Pt2SSe2Te, Ga substituting for Pt (next to 3 Se and 3 Te) in a sheet, 1 in 8 / PBE+D3(BJ) (remark: doubtful) / work function: 5.2 eV
(11$\bar{2}$0)-oriented HfZrCN surface (space group R3m, no. 160), 9.8-Å-thick slab / RPBE / work function: 3.0 eV
Sb2SeTe2, P substituting for Se (6-fold site) in a sheet, 1 in 4 / PBE+D3(BJ) (remark: doubtful) / work function: 4.8 eV
WTe2, Ta substituting for W in a sheet, 14.3% Ta / hybrid DFT (HSE06) / work function: 5.1 eV
LuNbSe6 (space group Pm), sheet, 1 layer / WC (remark: doubtful) / work function: 5.4 eV
(100)-oriented Sc$_3$RuC$_4$ surface (space group Immm, no. 71), 8.2-Å-thick slab / DFT (PBEsol) / work function: 3.6 eV
(110)-oriented AgNiCuAl surface (space group P4mm, no. 99), 4.1-Å-thick slab / DFT (r2SCAN) / work function: 4.4 eV
(001)-oriented Pt2Mo-type VNi$_2$ surface, 3.8-Å-thick slab / DFT (PBEsol) / work function: 5.1 eV